Task: estimate the PBE result for the (010) face of CdMgO4Zn2 (Amm2) (8.0 Å film).
Answer: work function Φ 4.99 eV

Q: What does PBE give for the (001) face of Al2Ga (Immm) (17.4 Å film)?
A: The work function Φ is 4.19 eV.